| formula | symmetry | system | functional | remark | result |
|---|---|---|---|---|---|
| α-quartz SiO2 | P3_221 | C–vacancy defect pair (C_Si–V_O), net spin 0 μB at charge +2 and 1 μB at charge +1, in a metastable form at charge +1 | DFT (r2SCAN) | one charge is never the lowest (negative U); an unsure charge correction; such energies were too low in their lab check | vertical optical emission energy, conduction band to defect, charge +2 before capture 1.17 eV; vertical electron photoionization energy of the defect in charge state +1 5.72 eV; Eem^vert (h⁺ capture, initial q = +1) 0.89 eV; vertical photoionisation energy for hole release from charge state +2 5.44 eV |
| ferroelectric orthorhombic HfO2 | - | Al–Ta defect pair (Al_Hf–Ta_Hf), charge -1, spin 1/2, about C1 symmetry, nucleus: Hf with 7 O at 2.08 to 2.26 Å, 3.36 Å from the atom with the most spin | hybrid DFT (HSE06) | hardly checked against measurements for such a metal; the electron may be partly the host's own; the isotropic part lacks core polarization | smallest-magnitude principal value of the ¹⁷⁷Hf hyperfine tensor 13.1 MHz; ¹⁷⁷Hf HFC principal value Aii (second largest in magnitude) 14.1 MHz; largest-magnitude principal value of the ¹⁷⁷Hf hyperfine tensor 14.7 MHz |